First-principles data

With r2SCAN, we obtain for an O atom (bonded to 1 In and 4 Zn; 2.83 Å from the defect) at an O vacancy holding one H (charge -1; as H on metal; the missing O was bonded to 2 In and 2 Zn; nearest metals Zn at 1.9 Å, In at 2.1 Å, In at 2.3 Å, Zn at 2.7 Å and Zn at 3.2 Å) in amorphous In-Zn oxide (In:Zn = 1:2) (remark: not checked against measurements; a learned potential made the glass; it may ionize in a larger cell; metals trap two of the electrons, and in HSE06 such forms are almost never as stable as charge +1; without the cell's charged background, about 0.2 eV higher per unit of positive charge; with the core hole its sign may differ) an initial-state O 1s binding energy relative to the average for oxygen in the defect-free film of 0.01 eV and a change in the atom's initial-state O 1s binding energy on introducing the defect of 0.11 eV.